DFT results

formula; symmetry; case; theory; result
BaAu6Ge; R-3m; -; r²SCAN; "lattice parameter a 6.832 Å; c 13.51 Å; volumetric mass density 12.69 g/cm^3; average nearest-neighbor distance ⟨dNN⟩ 2.657 Å; minimum distance between any two atoms 2.532 Å"
PdAg4Sn; -; thin (100)-oriented layer, ca. 9 Å thick, in the ordered crystal's own setting; GGA-PBEsol; "lattice parameter a 4.264 Å; b-axis length 5.564 Å; average nearest-neighbor distance ⟨dNN⟩ 2.739 Å; thickness d from the bottommost to the topmost atom 6.941 Å"
HfNb3Mo2N6; P3m1; W substituting for Mo (site 2 of 2), 1 in 8; GGA-PBEsol; "lattice parameter a 2.956 Å; c 16.46 Å; doped-site bond distance d_avg, averaged over the 6 nearest neighbours 2.135 Å; relative change in mean atomic volume 0.056 %"
La3Ir4P4; Immm; Au_Ir center (4-fold site), 1 out of 12; r²SCAN; "lattice parameter a 4.138 Å; b-axis length 4.138 Å; c 24.36 Å; doped-site bond distance d_avg, averaged over the 4 nearest neighbours 2.610 Å; relative change in mean atomic volume 1.264 %"